1. amorphous In-Ga oxide (In:Ga = 2:1), In atom (with a share of the trapped electrons; neighbours O at 2.08, 2.25, 2.28, 2.28 and 2.29 Å; nearest metal In at 3.01 Å; 2.08 Å from the defect) at an O vacancy (charge 0; the missing O was bonded to 3 In and 1 Ga; nearest metals In at 2.0 Å, In at 2.1 Å, In at 2.1 Å, Ga at 2.3 Å and Ga at 4.0 Å): LAK ΔSCF on r2SCAN geometries (remark: not checked against measurements; a learned potential made the glass; it may ionize in a larger cell) core-level In 3d binding-energy shift (relative to its element's mean in the defect-free film) -0.53 eV
2. a-InGaO (In:Ga = 3:1), In atom (with a share of the trapped electrons; neighbours O at 2.06, 2.10, 2.24 and 2.32 Å; nearest metal In at 2.66 Å; 5.21 Å from the defect) at interstitial H (charge -1; as a hydroxyl; nearest metals In at 2.5 Å, In at 2.5 Å, In at 2.8 Å, In at 3.0 Å and In at 3.3 Å): HSE06 ΔSCF on r2SCAN geometries (remark: not checked against measurements; a learned potential made the glass; it may ionize in a larger cell; metals trap two of the electrons, and in HSE06 such forms are almost never as stable as charge +1; includes a lasting rearrangement of the glass; without the cell's charged background, about 0.2 eV higher per unit of positive charge) core-level In 3d binding-energy shift (relative to its element's mean in the defect-free film) -0.42 eV